r2SCAN meta-GGA run on β-Si₃N₄, B_Si–V_N complex, charge state +2, at the N site with 3 Si neighbors at 1.73 Å (remark: such values missed their lab check) finished: average initial-state N 1s core-level shift (CLS, binding-energy scale) from pristine bulk for 2 atoms in the shell 1.9 Å from the defect center, lower in value of the shell's 2 environments = 0.94 eV, initial-state ΔEB(N 1s) w.r.t. perfect crystal (one atom at r = 1.9 Å from defect center, higher-valued of 2 site types at this r) = 1.14 eV, average initial-state N 1s core-level shift (CLS, binding-energy scale) from pristine bulk for 2 atoms in the shell 3.0 Å from the defect center, lower in value of the shell's 2 environments = 1.16 eV, initial-state ΔEB(N 1s) w.r.t. perfect crystal (one atom at r = 3.0 Å from defect center, higher-valued of 2 site types at this r) = 1.76 eV, N 1s ΔBE (initial state, defective minus perfect crystal, 2-atom average at 3.3 Å from the defect center) = 1.55 eV, N 1s ΔBE (initial state, defective minus perfect crystal, 2-atom average at 3.8 Å from the defect center) = 1.56 eV